[r²SCAN with spin–orbit coupling] KSn₂As₃O₁₂ [R3̄c, no. 167]: r²SCAN bandgap including SOC = 3.00 eV
[r²SCAN+rVV10] NaRb₂AsBr₆ [P2₁/c, no. 14]: hole effective mass perpendicular to the ab plane = 2.2 m₀, hole effective mass along the b axis = 5.3 m₀, a-axis hole effective mass = 6.4 m₀